[DFT (r2SCAN)] Ba2PdAu6Si in R-3m: average net Bader charge per Ba atom = 1.42 e, average net Bader charge per Pd atom = -0.22 e, average net Bader charge per Au atom = -0.66 e, average net Bader charge per Si atom = 1.33 e
[DFT (r2SCAN)] orthorhombic LaAl₂ in Imma: average interband ε₂ between 800 and 2500 nm = 35
[DFT (r2SCAN)] tetragonal LaTiN₂ in P4/nmm: formation energy per atom = -1.68 eV atom⁻¹
[r2SCAN shifted to the HSE06 gap] triclinic Y₄Cu₆MnS₁₀ in P1̄: long-wavelength index of refraction = 2.81, high-frequency dielectric constant = 7.89, refractive index at 589 nm = 3.09, birefringence Δn at long wavelengths = 0.091, double refraction for 589 nm light = 0.134, direct absorption edge (α = 1 μm⁻¹) = 2.58 eV
[r2SCAN+rVV10] orthorhombic GaGeBr₃ in Cmcm: calculated band gap Eg = 1.99 eV
[r2SCAN+rVV10] tetragonal Rb₂YbBr₄ in I4/mmm: electron effective mass m* = 0.38 mₑ
[r2SCAN+U] orthorhombic Rb₂BaNpO₅ in Immm: net magnetization = 0.00 μ_B/atom
[DFT (r2SCAN)] orthorhombic Au₈Zn₂Si in Immm: resistivity–mean free path product along the worst axis = 14.2 ×10⁻¹⁶ Ω m²
[hybrid DFT (HSE06)] Ba4PuCl10 in I4/m: calculated band gap Eg = 1.95 eV
[r2SCAN+rVV10] tetragonal BaRhBi₃ in I4mm: DOS at EF with SOC = 0.66 per eV per atom
[DFT (r2SCAN)] triclinic Li₄Bi₂O₅ in P1̄: minimum lithium–oxygen bond distance d_min = 1.93 angstrom, minimum bismuth–oxygen bond distance d_min = 2.04 angstrom
[hybrid DFT (HSE06)] monoclinic Li₄MnSiO₆ in C2: maximum magnitude of the atomic-sphere moment μ(Mn) = 2.63 Bohr magnetons